DFT results

Calculations on CuBeP (P4/nmm) (non-spin-polarized) with DFT (r2SCAN) yield an E_f of -0.22 eV atom⁻¹. Calculations on Cs4MnSe4 (Ama2) with r2SCAN+rVV10 yield an average volume per atom of 38.6 A^3/atom. Calculations on trigonal Te (P3121) with r2SCAN+rVV10 yield an E_f of 0.00 eV atom⁻¹. Experimentally, Te (amorphous) has a formation enthalpy of 2.7 kcal/mol (298 K, amorphous precipitate). With DFT (r2SCAN), we obtain for Fe(IO3)3 (iron(III) iodate) (P63) an average volume per atom of 15.1 A^3/atom. With DFT (r2SCAN), we obtain for LaMgNi4 (F-43m) an E_f of -0.24 eV atom⁻¹. Calculations on Li4CrS2Br3 (P-3m1) with DFT (r2SCAN) yield a largest atom-resolved magnetic moment of 2.87 μB, a Js of 0.19 T and a min(E_non-FM) − EFM of 0.0 meV per magnetic atom. With r2SCAN+rVV10, we obtain for Cs5InS4 (I-4) a net magnetization of 0.00 μ_B/atom. With r2SCAN+U, we obtain for CuFeCl4 (P-42c) a calculated energy band gap of 1.12 eV.